Simulation summary

At the HSE06 hybrid DFT level, the niobium tin oxide Nb2SnO6 (C2/m) shows a Nb–neighbour distance averaged over the 6 closest atoms of 2.016 Å.

At the r2SCAN+SOC level, the (100) facet of intermetallic SrZnGa2Sn (Imm2) (4.5-Å-thick slab) shows a work function Φ of 3.87 eV.

At the AM05 level, a neutral Pd vacancy (14-fold site) in YPd8Cu4 (C2/m) (26-atom cell) shows a DOS within ~0.4 eV of EF of 0.857 states/eV per atom.

At the HISS level, the (100) facet of barium magnesium phosphide Ba2MgP2 (Cmc21) (8.9-Å-thick slab) shows a VBM depth below vacuum of 3.61 eV.

At the DFT-LDA level, a sheet of V2Te3 (C2/m) (1 layer) (remark: doubtful: it includes the strain energy of another functional's geometry) shows a ΔHf of -0.27 eV atom⁻¹.

According to PET-OMAD-S (machine-learned potential), the (001) facet of intermetallic Mg2GaAl2 (P2/m) (13.8-Å-thick slab) has a surface energy per unit area of 1.00 J m-2.

According to MACE-MPA-0 (machine-learned potential), the (11-20) facet of intermetallic Y4RuCu2Zn (R-3m) (4.9-Å-thick slab) has a surface energy per unit area of 0.85 J m-2.

At the DFT (PBEsol) level, a neutral Mo vacancy in intermetallic HfZrMoZn (F-43m) (vs. pure elements, 32 atoms/cell) shows a formation energy of 0.72 eV.

According to r2SCAN meta-GGA, the (110) surface of MgVRu2 (P4/mmm) (8.4 Å film) has an average nearest-neighbor distance of 2.506 Å, a slab thickness between the outermost nuclei of 6.800 Å and a smallest interatomic separation of 2.427 Å.

At the DFT (PBEsol) level, a neutral W vacancy (next to 6 C) in TaWCN (P-6m2) (32-atom cell, from the pure elements) shows a formation energy of 6.71 eV.

According to rMS-RPBEl, the strontium gold nitride SrAuN (P4/nmm) has a DOS within ~0.4 eV of EF of 0.622 states/eV per atom.

At the DFT (PBEsol) level, the (110) facet of gallium aluminum nitride Ga2AlN3 (C2221) (8.5-Å-thick slab) shows a surface energy per unit area of 3.49 J m-2.